Task: estimate the GGA-PBE result for a HfNiSi2(100) slab (space group Pmn21, No. 31) (3.8 Å film).
Answer: DOS within ~0.2 eV of EF 0.399 states/eV per atom

Q: What does r2SCAN meta-GGA give for Ta2W2Mo (space group Cm, No. 8)?
A: The DOS within ~0.2 eV of EF is 0.518 states/eV per atom.

Task: estimate the GGA-PBE result for ZrGa3 (space group I4/mmm).
Answer: DOS within ~0.2 eV of EF 0.291 states/eV per atom and mean magnitude of the group velocity on the Fermi surface 7.187 10⁵ m/s

Task: estimate the r2SCAN+D4 result for a SrCu2O3(100) slab (space group Pmmn, No. 59) (6.0 Å film) (remark: doubtful).
Answer: DOS within ~0.2 eV of EF 0.584 states/eV per atom

Task: estimate the WC result for the (111) surface of Au (gold) (space group Im-3m, No. 229) (3.7 Å film).
Answer: DOS within ~0.2 eV of EF 0.410 states/eV per atom

Q: What does WC give for TiPdSi2 (space group P21/m, No. 11)?
A: The DOS within ~0.2 eV of EF is 0.339 states/eV per atom.

Q: What does r2SCAN meta-GGA give for the (100) surface of ThNi (space group Pnma) (20.8 Å film)?
A: The DOS within ~0.2 eV of EF is 0.889 states/eV per atom.

Task: estimate the rVV10 result for a freestanding sheet of 2H-tantalum disulfide (space group P63/mmc, No. 194) (3 layers).
Answer: DOS within ~0.2 eV of EF 0.825 states/eV per atom